Calculated properties

crystal & symmetry & functional & result \\
\hline
orthorhombic Zr$_2$Ge & Fddd & r2SCAN & shear modulus of elasticity 89.3 GPa; Young modulus 217 GPa \\
monoclinic ZnPd$_2$SiO$_5$ & P2/c & r2SCAN & net magnetization 0.00 μB per atom \\